Task: estimate the DFT-r2SCAN result for a neutral Ru vacancy (next to 6 Ru, 7 Si and 1 Ti) in TiRu6Si5 (C2/m) (36-atom cell).
Answer: density of states N(E) averaged over approximately EF ± 0.4 eV 0.195 states/eV per atom

Q: What does HSE12s+SOC give for a thin (100)-oriented layer of ScTe4 (about 13 Å thick) (remark: doubtful: this k-mesh is coarse for a metal)?
A: The ionization energy is 5.25 eV.

Task: estimate the GW (G₀W₀@r2SCAN) result for a two-dimensional crystal of AgHS (Aem2) (1 layer).
Answer: calculated direct band gap 4.120 eV

Q: What does DFT-r2SCAN give for BaAgGa3 (I4mm)?
A: The cell length a is 4.537 angstrom and the c-axis lattice parameter is 11.18 angstrom.

Q: What does SCAN give for a neutral Sr interstitial (Sr_i) in Cs2Sr2AsSb (P4mm) (24-atom cell, from the pure elements) (remark: doubtful: it includes the strain energy of another functional's geometry)?
A: The formation energy is 1.70 eV.

Q: What does DFT-HSE06 give for Ag substituting for Pb (Ag_Pb) (site 1 of 2) in Pb2ZrNbO6 (R3m) (1 in 8)?
A: The density of states N(E) averaged over approximately EF ± 0.4 eV is 0.222 states/eV per atom.

Q: What does DFT-HSE06 give for Cd substituting for In (Cd_In) (site 2 of 4) in HgIn4P4S (R3m) (1 in 16)?
A: The ΔE_sub is 1.43 eV.

Task: estimate the BEEF-vdW result for Sb substituting for Se (Sb_Se) (next to 1 Cu) in CsLa2CuSe4 (Cmcm) (1 in 16).
Answer: net spin magnetic moment per cell 1.001 μ_B and largest single-site spin moment (m_max) 0.198 μ_B

Q: What does DFT-HSE06 give for a (11-20)-oriented surface of CuGeAsSe (R3m) (5.9 Å film) (remark: doubtful: it includes the strain energy of another functional's geometry)?
A: The surface energy γ is 0.56 J/m².

Task: estimate the DFT-r2SCAN result for Mg6RhBi2 (P-62m).
Answer: cell volume per atom 22.8 Å³ per atom

Task: estimate the SevenNet-l3i5 (machine-learned potential) result for Cd8TeSe4S3 (Cm).
Answer: polycrystalline transverse sound velocity 1.648 km/s and Debye temperature from elastic constants 179.5 K

Q: What does DFT-r2SCAN give for a (100)-oriented surface of In2GaAl2As5 (C2) (4.6 Å film)?
A: The work function φ is 4.88 eV.

Q: What does DFT-HSE06 give for a neutral O vacancy (site 2 of 2) in BaEuFe2O5 (P4/mmm) (36-atom cell) (remark: not the ground state)?
A: The net spin magnetic moment per cell is 60.07 μ_B and the largest single-site spin moment (m_max) is 6.207 μ_B.

Q: What does MACE-MPA-0 (machine-learned potential) give for Pt substituting for Cd in Cu2CdGeTe4 (I-42m) (1 in 4)?
A: The ΔE_sub is 0.81 eV.

Task: estimate the DD-RSH-CAM result for Sr substituting for In (Sr_In) (site 2 of 2) in bixbyite indium(III) oxide (Ia-3) (1 in 16).
Answer: net spin magnetic moment per cell 1 μ_B

Q: What does DFT-r2SCAN give for a neutral In-on-P antisite (site 1 of 7) in In7GaP7Sb (Cm) (32-atom cell)?
A: The mean outward NN displacement Δr around the defect is 0.166 angstrom and the largest displacement of a host atom is 0.217 angstrom.